* zinc indium tin nitride ZnIn₂SnN₄ (space group I-4): r²SCAN+rVV10 ΔE_f -0.14 eV/atom
* cobalt gallium boride Co₂₁Ga₂B₆ (space group Fm-3m): DFT (r2SCAN) average volume per atom 9.7 Å^3/atom
* ScP₂O₂N₃ (space group P2₁/c): DFT (r2SCAN) shear elastic modulus 87 GPa, E 218 GPa
* Ca4GdO4N (space group I4/m): DFT (r2SCAN) (remark: the magnetic order is undecided) net magnetic moment μ 0.70 μB per atom
* radium rhodium phosphide RaRh₂P₄ (space group I4/mmm), (100) facet: DFT (r2SCAN) surface formation energy 0.75 J m-2
* Cd₆(OH)S₅Cl (space group P2₁/m): HSE06+D3 computed energy band gap 2.34 eV
* intermetallic YZrRe₃Os(10-11) (space group P-6m2): DFT (r2SCAN) surface formation energy 2.67 J m-2
* potassium magnesium aluminum iodide K₂₄Mg₃AlI₃₂ (space group R3m): r²SCAN+rVV10 ΔE_f -1.53 eV/atom